Formula & Symmetry & System & Functional & Remark & Engineering strain at the peak of the tensile stress–strain curve [%] \\
\hline
SiC & P6_3mc, #186 & 4H polytype, in tension along [0001], other stresses relaxed & RPBE & not checked against measurements & 15 \\
Al2O3 & R-3c & corundum-type structure, in tension along [2-1-13], other stresses relaxed & r2SCAN & not checked against measurements & 10 \\
In & I4/mmm, #139 & body-centred tetragonal structure, in tension along [100], other stresses relaxed & RPBE & not checked against measurements; in r2SCAN the structure is unstable, or nearly so, even before it's strained; so low a stress is rough, and there may be a later peak; the functionals may not fail in the same way; earlier instabilities weren't tested & 10 \\
ZnO & P63mc & wurtzite structure, in tension along [10-10], other stresses relaxed & PBEsol & not checked against measurements & 15 \\
InSb & F-43m, #216 & in tension along [100], other stresses relaxed & PBEsol & not checked against measurements & 27.5 \\
Mo & Im-3m & in tension along [110], other stresses relaxed & PBEsol & not checked against measurements; in r2SCAN an instability sets in before the peak & 32.5 \\
Al & Fm-3m, #225 & in tension along [221], other stresses relaxed & PBEsol & not checked against measurements & 12.5 \\
AlAs & F-43m, #216 & in tension along [100], other stresses relaxed & RPBE & not checked against measurements & 32.5 \\
SiO2 & P3121 & α-quartz structure, in tension along [10-1-1], other stresses relaxed & PBEsol & not checked against measurements; the functionals may not fail in the same way; the indices depend on the axes' setting, which may be turned 180° about c from the usual one & 4.1 \\
Ga2O3 & C2/m & β-gallia-type structure, axes b < c < a, β = 104°, in tension along [001], other stresses relaxed & r2SCAN & not checked against measurements; the functionals may not fail in the same way & 7.8 \\
Ti & P6_3/mmc, #194 & in tension along [2-1-10], other stresses relaxed & PBEsol & not checked against measurements; in r2SCAN the structure is unstable, or nearly so, even before it's strained; sensitive to the electronic smearing; earlier instabilities weren't tested & 6.2 \\
GaN & P6_3mc, #186 & wurtzite structure, in tension along [10-10], other stresses relaxed & r2SCAN & not checked against measurements & 17.5 \\
MgO & Fm-3m & in tension along [100], other stresses relaxed & PBEsol & not checked against measurements; in r2SCAN an instability sets in before the peak & 17.5 \\
AuAl2 & Fm-3m, #225 & fluorite-type structure, in tension along [100], other stresses relaxed & PBEsol & not checked against measurements; in r2SCAN an instability sets in before the peak & 35 \\
Rh & Fm-3m & in tension along [100], other stresses relaxed & r2SCAN & not checked against measurements; run without spin, though a magnetic state lies lower at the highest stress; in r2SCAN an instability sets in before the peak & 30 \\
InP & F-43m, #216 & in tension along [111], other stresses relaxed & RPBE & not checked against measurements & 15 \\